DFT results

## ZB GaAs, As–Be complex (As_Ga–Be_Ga), charge 0, spin 1/2, about Cs symmetry, nucleus: As with 4 As at 2.52 to 2.58 Å, part of the defect, 2.58 Å from the atom with the most spin
PBEsol on HSE06 geometries results
remark: the isotropic part lacks core polarization; in a test radical the isotropic part was over 25% off the all-electron value
⁷⁵As isotropic hfcc: 2312 MHz
⁷⁵As dipolar hyperfine coupling A_dip (A∥ = A_iso + 2A_dip): 1.35 MHz